Calculated properties

Calculations on Au9PtY4Ca in I4mm, no. 107 with r²SCAN yield a line resistivity at 8 nm linewidth and 300 K (square cross-section, r2SCAN) of 29.5 μΩ-cm.